Calculated properties

Ti6C5 [C2/m], dilute Ru solute | r²SCAN | heat of solution of Ru on Ti's site: 1.19 eV | heat of solution of Ru on Ti's site at saturation: 1.84 eV | change of volume by one atom of Ru on Ti's site: -1.9 Å³